Computed values

| compound | case | functional | FWHM at 300 K of the luminescence from hole capture by a centre of charge -1 [eV] |
|---|---|---|---|
| monoclinic SrNb2O6 | niobium vacancy (V_Nb), 4e (0.48, 0.03, 0.36) | r2SCAN with HSE06 band edges | 0.72 |